dried amorphous SiO2, with strained, exposed Si and 1.4 free OH per nm², reaction O-H* + AlMe3 → O-AlMe2* + CH4 (first ligand exchange), 1.45 nm² cell / r²SCAN+rVV10 (remark: one patch of a glass that a learned potential made) / R(H-C) in the transition-state geometry, new bond: 1.57 Å / R(Al-O) in the transition-state geometry, new bond: 1.93 Å / TS bond length of the O–H bond that is cleaved: 1.12 Å / TS bond length of the Al–C bond that is cleaved: 2.09 Å / lower bound on ν‡ (imaginary mode, absolute value): 839 cm-1